Simulation summary

compound, symmetry, system, method, remark, "minimum resonant phonon-scattering frequency, sharp or broad, from the phase shifts δ(ω) [THz]"
α-Al2O3, "R-3c, no. 167", "O-site Se, charge +4, Se relaxed off the site, like an interstitial beside a vacancy", PBEsol (partly with r2SCAN force constants) + T-matrix, not checked against measurements; the defect's scattering is probably a little low; a charged defect's resonance can depend on the cell's size, 3.4
diamond (C), -, "substitutional Zn dopant, charge +1, 3 unpaired electrons", HSE06 (partly with r2SCAN force constants) + T-matrix, "not checked against measurements; leaves out scattering by the defect's spin or reorientation; from a small supercell, whose images affect the defect strongly", 6.8
c-Si, -, "substitutional Ta dopant, charge +1, Ta relaxed off the site", r2SCAN + T-matrix, not checked against measurements, 2.0
wurtzite AlN, "P6_3mc, no. 186", "Al-site Ce, charge +1", r2SCAN + T-matrix, not checked against measurements; the defect's scattering is probably a little low; a charged defect's resonance can depend on the cell's size, 2.7
wurtzite ZnO, P63mc, "Sb on Zn's site, charge +2, 1 unpaired electron", HSE06 (partly with r2SCAN force constants) + T-matrix, not checked against measurements; the defect's scattering is probably a little low; a charged defect's resonance can depend on the cell's size; leaves out scattering by the defect's spin or reorientation, 1.3
diamond-cubic Ge, -, "substitutional Cr dopant, charge -1, 3 unpaired electrons", r2SCAN + T-matrix, not checked against measurements; leaves out scattering by the defect's spin or reorientation, 1.1
cubic BAs, "F-43m, no. 216", "B-site Sb, charge +1, 1 unpaired electron", HSE06 (partly with r2SCAN force constants) + T-matrix, "not checked against measurements; leaves out scattering by the defect's spin or reorientation; from a small supercell, whose images affect the defect strongly", 1.9
4H-SiC, P63mc, "interstitial Na, 4H polytype, charge +1", r2SCAN + T-matrix, not checked against measurements; the defect's scattering is probably a little low; a charged defect's resonance can depend on the cell's size, 9.9
MgO, "Fm-3m, no. 225", "Mg-site Gd, charge +1", HSE06 (partly with r2SCAN force constants) + T-matrix, not checked against measurements; the defect's scattering is probably a little low; a charged defect's resonance can depend on the cell's size, 4.0
ZnInGaO4, "R3m, no. 160", "Ga-site As, ordered model, charge +2", HSE06 (partly with r2SCAN force constants) + T-matrix, "not checked against measurements; the defect's scattering is probably a little low; a charged defect's resonance can depend on the cell's size; the real, disordered material conducts heat much less well", 5.0
zinc-blende GeSi, F-43m, "Er on Si's site, ordered model, charge +1, Er relaxed off the site", r2SCAN + T-matrix, "not checked against measurements; rough, as its electronic state depends on the k-points; the real, disordered material conducts heat much less well; sensitive to a small gap between the defect's levels", 1.2